DFT results

- amorphous oxide of In and Zn in the atomic ratio 2:1, O atom (bonded to 2 In and 2 Zn; 3.52 Å from the defect) at an O vacancy holding one H (charge +1; as H on metal; the missing O was bonded to 3 In and 1 Zn; nearest metals In at 2.0 Å, Zn at 2.2 Å, In at 2.2 Å, In at 2.7 Å and Zn at 3.3 Å): LAK on r2SCAN geometries (remark: such values missed their lab check; a learned potential made the glass) quadrupole coupling C_Q of ¹⁷O -0.64 MHz